formula  case  functional  remark  electron affinity χ [eV]
WSSe  two-dimensional structure, two monolayers in the same orientation, sulfur above tungsten  vdW-DF-cx  doubtful  3.40
magnesium iodide  two-dimensional structure, bilayer, parallel stacking, I over I  r²SCAN+D3(BJ)  -  2.48
PbHgTe2  sheet, two layers, parallel, Te over Te  r²SCAN+rVV10  doubtful  4.71
gallium(II) selenide  two-dimensional structure, two monolayers in the same orientation, selenium above gallium  DFT-LDA  -  4.18